| compound | space group | system | method | remark | electron effective mass m* [mₑ] | expt. |
|---|---|---|---|---|---|---|
| monoclinic AlSc2N3 | No. 12 | -1.5% uniaxial deformation along [100] | GGA-PBEsol | - | 0.26 | - |
| Sc2In3GaN6 | Cm | - | DFT-LDA | - | 0.21 | - |
| rhombohedral AlGa6P3As4 | No. 160 | - | GGA-PBEsol | - | 0.15 | - |
| TiSnS2Se2 | P3m1 | on the lattice of HfSnS2Se2 | optB88-vdW | doubtful | 0.69 | - |
| MgO (magnesium oxide) | - | (001) biaxial strain, ε = +0.8% | GGA-PBEsol | - | 0.34 | - |
| monoclinic Si2GeN4 | No. 11 | [010] axis strained by +2%, remaining dimensions unchanged | GGA-PBE | - | 0.43 | - |
| tetragonal ZrHfSi2O8 | No. 82 | -1% uniaxial deformation along [001] | GGA-PBEsol | doubtful | 6.24 | - |
| triclinic Al2Ge4O11 | No. 2 | -1% uniaxial deformation along [010] | rev-vdW-DF2 | - | 0.43 | - |
| SnZn3O4 | P3m1 | - | GGA-PBE | doubtful: the gap is so narrow that the bands may be inverted | 0.52 | - |
| monoclinic Mo4SSe7 | No. 6 | (001) biaxial strain, ε = -1.5% | DFT-LDA | doubtful | 0.52 | - |
| InHgAsS3 | Cc | - | GGA-PBE | - | 0.62 | - |
| BaSrHfZrO6 | Pmmm | -0.5% uniaxial strain along [001] | r²SCAN | - | 0.51 | - |
| monoclinic ZnMgO2 | No. 8 | (001) biaxial strain, ε = -1.5% | GGA-PBEsol | - | 0.26 | - |
| Pb3Ti2O7 | I4/mmm | - | GGA-PBEsol | - | 0.65 | - |
| orthorhombic TiGeO4 | No. 47 | at the lattice parameters of SnGeO4 | GGA-PBE | - | 0.26 | - |
| rhombohedral Bi2Te2Se | No. 160 | +1.6% uniaxial deformation along [1-100] | GLLB-SC | - | 0.13 | - |
| GeSi3O8 | C2 | +2.4% biaxial strain in the (001) plane | SCAN | - | 0.60 | - |
| hexagonal MoSSe | No. 187 | +3% equibiaxial strain in (0001), other strain components zero | vdW-DF-C09 | doubtful: the gap is so narrow that the bands may be inverted | 0.58 | - |
| rhombohedral Al3LuO6 | No. 146 | - | r²SCAN | - | 0.42 | - |
| cubic TiHfPb2O6 | No. 225 | +2% equibiaxial strain in (001), other strain components zero | DFT-LDA | doubtful | 0.26 | - |
| orthorhombic Ti3HfO8 | No. 21 | +2.4% uniaxial deformation along [010] | GGA-PBE | - | 0.70 | - |
| 21R-silicon carbide | - | (11-20) biaxial strain, ε = +1% | PBE+D3 | - | 0.52 | unstrained SiC (α, P63mc): electron mass 0.6 m_e (averaged effective mass) |
| trigonal W4S5Se3 | No. 156 | -3% equibiaxial strain in (0001), other strain components zero | PBE+D3(BJ) | - | 0.43 | - |
| hexagonal CuLiS | No. 194 | (0001) biaxial strain, ε = +2% | GGA-PBE | - | 0.14 | - |